| formula | space group | functional | result |
|---|---|---|---|
| Hg4Zn4Se7S | P1, No. 1 | DFT-HSE06 | hole effective mass mh* harmonically averaged over directions 0.224 m_0; E_mix (ref. HgZnS2 and HgZnSe2, both Pna21) 1.640 meV per atom |
| CsIn2ClBr2 | I4/mmm, No. 139 | DFT-PBEsol | hole effective mass mh* harmonically averaged over directions 0.431 m_0; C11 26.49 GPa; C12 20.98 GPa; C13 6.26 GPa; C33 37.07 GPa |
| Tl2Cu6SeS3 | Cm, No. 8 | DFT-HSE06 | hole effective mass mh* harmonically averaged over directions 0.588 m_0; E_mix (ref. TlCu3Se2 and TlCu3S2, both C2/m) 4.443 meV per atom |
| BaSrPb4Te6 | C2/m | r2SCAN+rVV10+SOC | hole effective mass mh* harmonically averaged over directions 0.162 m_0 |